Computed values

Within HSE06@PBE, a 2D form of MoTe$_{2}$ is found to have an ionization potential of 5.0 eV.